DFT results

We ran rev-vdW-DF2 on HI* → H* + I* on mixed Al/Sc-terminated Al3Sc(111), I-precovered at 6.0 per nm² (in-plane cell area 1.16 nm²) and found that its TS I···H distance (bond cleavage) is 1.99 Å, its magnitude of the TS imaginary frequency with the slab atoms held fixed is 545 cm-1, its net Bader charge of the adsorbate at the transition state is -0.65 e and its zero-point energy correction to the forward activation energy is -0.09 eV.